Computed values

r2SCAN meta-GGA predicts that MgFe6P4 [P-6m2] has a mass per unit volume of 6.02 g/cc, a cohesive energy per atom of 4.30 eV per atom and a Fermi-level density of states of 0.467 per eV per atom.